1. yttrium scandium indium nitride Y2Sc3In3N8 (Cmm2, orthorhombic): PBE unit-cell edge length a 6.690 angstrom, lattice constant b 9.285 angstrom, lattice parameter c 6.667 angstrom, theoretical density 6.168 g/cm³, avg. NN distance rNN 2.280 angstrom, mean Sc–neighbor distance (6 nearest neighbors) 2.298 angstrom